Computed values

Calculations on hexagonal Ta2VN3 (P-6, no. 174) with PET-OMAD-S (machine-learned potential) yield a Hill shear modulus of 170.0 GPa, a Hill-averaged Young's modulus of 427.2 GPa, an elastic stiffness constant C11 of 484.9 GPa, an elastic stiffness constant C12 of 224.9 GPa, an elastic stiffness constant C13 of 144.5 GPa and an elastic stiffness constant C33 of 633.6 GPa.
With PBEsol+D3(BJ), we obtain for trigonal InAlAs2 (P3m1, no. 156) a Hill shear modulus of 31.39 GPa, a Hill-averaged Young's modulus of 81.54 GPa, an elastic stiffness constant C11 of 112.8 GPa, an elastic stiffness constant C12 of 49.78 GPa and an elastic stiffness constant C13 of 36.95 GPa.